Computed values

We ran r2SCAN-L on Rh2PdPtO4 (P2/m) (remark: doubtful: it includes the strain energy of another functional's geometry) and found that its energy of mixing from RhPdO2 and RhPtO2 in the R-3m structure is -0.826 meV/atom.